DFT results

At the MACE-MPA-0 (machine-learned potential) level, Hf4TiN4 (I4/m) shows an elastic stiffness constant C44 of 123.6 GPa, a Voigt-Reuss-Hill Poisson ratio ν_VRH of 0.270, a longitudinal wave speed c_L in a polycrystal of 5.732 km s⁻¹, an isotropic aggregate V_S of 3.216 km s⁻¹ and a Debye temperature from elastic constants of 458.3 K.
According to HSE06+BSE, α-AgGaO2 (+0.8% [0001] uniaxial strain) has a refractive index at λ = 589 nm from the Bethe–Salpeter equation of 2.525.
According to r2SCAN, InAl4BAs6 (Cm) has an electron band mass of 0.15 mₑ.
According to r²SCAN+rVV10, Pb3STeSe (C2/m) (-1.2% biaxial strain in the (100) plane) has a directionally averaged hole effective mass (harmonic mean) of 0.128 mₑ, a strain energy E_s of 1.803 meV atom⁻¹ and a ⟨σ_∥⟩ (tension positive) of -0.822 GPa.